Q: What does MACE-MPA-0 (machine-learned potential) give for Pb2HfTiO6 (P4/mmm, tetragonal) (Pmmm initial structure)?
A: The energy relative to the P4/mmm structure is 0.00 meV/atom.